Computed values

r²SCAN+U run on double perovskite Ba2MoNiO6 in Fm-3m, #225, temperature: 300 finished: share of the heat-carrying phonons' scattering that is by four-phonon collisions at 300 K by the Boltzmann equation in r2SCAN+U = 6.8 %, free path beyond which half of the heat is carried at 300 K by the Boltzmann equation in r2SCAN+U = 32.3 nm